compound	space group	functional	net magnetic moment [μB/atom]
BCaO3SbSr2	P63/m, no. 176	r²SCAN	0.00
double perovskite Ca2MnO6W	-	r²SCAN+U	0.00
Ag2HgSnTe4	I-4	r²SCAN+rVV10	0.00
Fe3Ge2Ta2	R3m, no. 160	r²SCAN	0.00